| Compound | Symmetry | System | Functional | Remark | Result |
|---|---|---|---|---|---|
| Sc3Ir2In3 | P-62m | (10-10) surface | DFT (r2SCAN) | - | work function 3.9 eV |
| AgMgGaTe₃ | Cc, #9 | - | DFT (r2SCAN) | - | calculated least direct gap 1.16 eV |
| Al₅C₃N | P6₃/mmc, #194 | - | diffusion Monte Carlo on cohesion (with LDA's fixed nodes, against r²SCAN) | - | correction by diffusion Monte Carlo to the cohesive energy -0.02 eV per atom |
| Zn₃MnS₄ | P3m1, #156 | - | DFT (r2SCAN) | - | largest atomic moment 4.10 μB; magnetisation 0.00 T; lead of parallel spins over the best other order -135 meV per magnetic atom |
| BeAlH₅ | P2₁, #4 | (101) surface plane | DFT (r2SCAN) | may be polar | surface energy 1.2 J/m2 |
| TiTa₂Fe₈Al | P3m1, #156 | - | DFT (r2SCAN) | - | volume 13 Å³/atom |
| Rb₂AsS₃ | P2₁/c, #14 | - | diffusion Monte Carlo on cohesion (with LDA's fixed nodes) | - | cohesive energy by diffusion Monte Carlo 3.082 eV per atom |
| CsK2Au3Sb2 | R-3m | (0001) surface | r²SCAN+rVV10 | - | surface energy 0.3 J/m2 |